First-principles data

Within r2SCAN+U, Ba₈ScCr₇F₄₀ (P1) (remark: the magnetic order is undecided) is found to have a maximum magnetic moment on an individual atom of 2.38 Bohr magnetons, a spontaneous magnetization of 0.04 T and an energy of the lowest non-ferromagnetic order relative to the ferromagnetic state of -1 meV per magnetic atom.
Within r2SCAN, MnAs₄ (C2/m) is found to have a maximum magnetic moment on an individual atom of 3.71 Bohr magnetons, a spontaneous magnetization of 0.00 T, an abs((N_↑ − N_↓)/(N_↑ + N_↓)) at EF of 0.00 % and an energy of the lowest non-ferromagnetic order relative to the ferromagnetic state of -8 meV per magnetic atom.
Ruddlesden–Popper Sr₂FeO₃F was studied in r2SCAN+U, where its maximum magnetic moment on an individual atom equals 3.78 Bohr magnetons, its spontaneous magnetization equals 0.00 T and its energy of the lowest non-ferromagnetic order relative to the ferromagnetic state equals -214 meV per magnetic atom.
CrFeAs4 (P2/m) was studied in r2SCAN, where its maximum magnetic moment on an individual atom equals 2.51 Bohr magnetons, its spontaneous magnetization equals 0.00 T, its abs((N_↑ − N_↓)/(N_↑ + N_↓)) at EF equals 0.00 % and its energy of the lowest non-ferromagnetic order relative to the ferromagnetic state equals -67 meV per magnetic atom.
Zr4TaAl3 (I4/mcm) was studied in r2SCAN, where its maximum magnetic moment on an individual atom equals 0.36 Bohr magnetons, its spontaneous magnetization equals 0.00 T, its abs((N_↑ − N_↓)/(N_↑ + N_↓)) at EF equals 0.00 % and its energy of the lowest non-ferromagnetic order relative to the ferromagnetic state equals -11 meV per magnetic atom.
Within r2SCAN, Mn₂Al₃Si₂ (Cm) is found to have a maximum magnetic moment on an individual atom of 0.94 Bohr magnetons, a spontaneous magnetization of 0.00 T, an abs((N_↑ − N_↓)/(N_↑ + N_↓)) at EF of 0.00 % and an energy of the lowest non-ferromagnetic order relative to the ferromagnetic state of -9 meV per magnetic atom.
Pb₁₅Zr₁₆WO₄₈ (P1) was studied in r2SCAN, where its maximum magnetic moment on an individual atom equals 0.77 Bohr magnetons and its spontaneous magnetization equals 0.02 T.
Ce4Si3S12 (R3c) was studied in r2SCAN (remark: the magnetic order is undecided), where its maximum magnetic moment on an individual atom equals 0.99 Bohr magnetons, its spontaneous magnetization equals 0.11 T and its energy of the lowest non-ferromagnetic order relative to the ferromagnetic state equals 0.0 meV per magnetic atom.
Mg₂V₃O₉ (Cc) was studied in r2SCAN+U, where its maximum magnetic moment on an individual atom equals 0.69 Bohr magnetons, its spontaneous magnetization equals 0.00 T and its energy of the lowest non-ferromagnetic order relative to the ferromagnetic state equals -2 meV per magnetic atom.
CeIrPH (P4/nmm) was studied in r2SCAN, where its maximum magnetic moment on an individual atom equals 0.88 Bohr magnetons, its spontaneous magnetization equals 0.00 T, its abs((N_↑ − N_↓)/(N_↑ + N_↓)) at EF equals 0.00 % and its energy of the lowest non-ferromagnetic order relative to the ferromagnetic state equals -15 meV per magnetic atom.
GdGa₃ (P6₃/mmc) was studied in r2SCAN, where its maximum magnetic moment on an individual atom equals 7.10 Bohr magnetons, its spontaneous magnetization equals 0.00 T, its abs((N_↑ − N_↓)/(N_↑ + N_↓)) at EF equals 0.00 % and its energy of the lowest non-ferromagnetic order relative to the ferromagnetic state equals -19 meV per magnetic atom.
Cd11Pd(CN2)12 (C2/m) was studied in B3LYP (remark: the magnetic order is undecided), where its maximum magnetic moment on an individual atom equals 1.24 Bohr magnetons and its spontaneous magnetization equals 0.04 T.